{"compound": "ordered ScTa0.5Nb0.5O4", "space_group": "P2", "system": "P2 ordered phase, 50% dissimilar pairs", "method": "DFT-r2SCAN", "energy measured from that of the P2 ordering with an unlike-pair fraction of 75% [meV per atom]": 48.70}